DFT results

Crystal & Symmetry & Case & Functional & Cell spin magnetic moment [μ_B] & Maximum local spin moment [μ_B] \\
\hline
SrHOI & P6_3mc & neutral I_i center, 32-atom cell & r2SCAN+rVV10 & 1 & 0.345 \\
chalcopyrite AgAlSe2 & I-42d & Zr substituting for Al, 1 in 10 & PBEsol & 0.926 & 0.494 \\